Simulation summary

SevenNet-l3i5 (machine-learned potential) gives Al3SbAs2O12 (C2) a formation energy of -1.95 eV/atom. MACE-MPA-0 (machine-learned potential) predicts that GaInPt₄ (P6̄m2, #187) has a formation energy of -0.39 eV/atom.